DFT results

Within PET-OMAD-S (machine-learned potential), Au2CdSiSe4 in I-42m is found to have a minimum optical phonon frequency ω_min at the Γ point (imaginary modes negative) of -25.88 cm-1.

MgCu2GeTeSe3 in #8 was studied in DFT-r2SCAN, where its minimum optical phonon frequency ω_min at the Γ point (imaginary modes negative) equals 56.01 cm-1.

Within rVV10, LaHAt2 in #194 is found to have a minimum optical phonon frequency ω_min at the Γ point (imaginary modes negative) of 14.90 cm-1.

Within MACE-MPA-0 (machine-learned potential), Sc2GeSe in P63/mmc is found to have a minimum optical phonon frequency ω_min at the Γ point (imaginary modes negative) of 75.07 cm-1.

Within DFT-PBEsol, SnGe3C2 in #8 (at 2 GPa) is found to have a minimum optical phonon frequency ω_min at the Γ point (imaginary modes negative) of 67.74 cm-1.

Within r²SCAN+D3(BJ), SrBi2O4 in #12 is found to have a minimum optical phonon frequency ω_min at the Γ point (imaginary modes negative) of 35.18 cm-1.

In5P2As2Sb in Cm (+1.6% uniaxial strain along [100], other dimensions held) was studied in PET-OMAD-S (machine-learned potential), where its minimum optical phonon frequency ω_min at the Γ point (imaginary modes negative) equals 41.39 cm-1.

Within DFT-PBEsol, tausonite (strontium titanium trioxide) (+2.25% shear strain between [110] and [001]) is found to have a minimum optical phonon frequency ω_min at the Γ point (imaginary modes negative) of -92.35 cm-1, an average ε_∞ of 6.313 and a polarization-averaged long-wavelength refractive index of 2.513. Measurements on unstrained SrTiO3 (Pm-3m) find an electronic permittivity of 6.2 (square of refractive index) and a refractive index of 2.49.

NaCaAlH6 in F-43m was studied in DFT-PBEsol, where its minimum optical phonon frequency ω_min at the Γ point (imaginary modes negative) equals -283.9 cm-1, its average ε_∞ equals 4.449, its polarization-averaged long-wavelength refractive index equals 2.109 and its birefringence (n_e − n_o) equals 0.000.

Within DFT-HSE06, CaRuRhAs2 in #119 is found to have a minimum optical phonon frequency ω_min at the Γ point (imaginary modes negative) of 124.6 cm-1.

zinc zirconate in #62 was studied in DFT-r2SCAN, where its minimum optical phonon frequency ω_min at the Γ point (imaginary modes negative) equals -53.96 cm-1, its average ε_∞ equals 4.812 and its polarization-averaged long-wavelength refractive index equals 2.194.

WAg2Cu in #47 was studied in DFT-PBEsol, where its minimum optical phonon frequency ω_min at the Γ point (imaginary modes negative) equals 56.33 cm-1.

zinc orthosilicate in #227 was studied in AM05, where its minimum optical phonon frequency ω_min at the Γ point (imaginary modes negative) equals 97.33 cm-1.

AlHBr in C2/m (on the lattice of InHBr) was studied in DFT-r2SCAN (remark: doubtful: it relaxed to a cell whose proportions differ from the given one's by over 8%), where its minimum optical phonon frequency ω_min at the Γ point (imaginary modes negative) equals -42.71 cm-1, its average ε_∞ equals 3.716 and its polarization-averaged long-wavelength refractive index equals 1.928.

Within PET-OMAD-S (machine-learned potential), Sc3GeSe2 in #71 is found to have a minimum optical phonon frequency ω_min at the Γ point (imaginary modes negative) of 104.8 cm-1.

Within DFT-PBEsol, Ge7Si9 in R3m is found to have a minimum optical phonon frequency ω_min at the Γ point (imaginary modes negative) of 38.62 cm-1, an orientation-averaged phonon thermal conductivity at 300 K of 34.80 W/(m·K), a basal-plane (⊥ c) lattice thermal conductivity at T = 300 K of 41.23 W/(m·K), a lattice thermal conductivity parallel to c (300 K) of 21.94 W/(m·K) and an isotopically pure lattice thermal conductivity κ_pure at 300 K, averaged over x, y and z of 38.76 W/(m·K).